According to r²SCAN, Mg2MoO5 (C2/m) has a density of 3.33 g/cm³, an energy above competing phases of 61 meV/atom and a cohesive energy of 5.46 eV/atom. At the r²SCAN+rVV10 level, Sr5GeSb2 (Pnma) shows a density of 4.41 g/cm³, an energy above competing phases of -9 meV/atom and a cohesive energy of 3.49 eV/atom.